DFT results

1. AuGaSe2(101) slab (space group I-42m), 15.4 Å film: PET-OMAD-S (machine-learned potential) surface formation energy 0.29 J m⁻²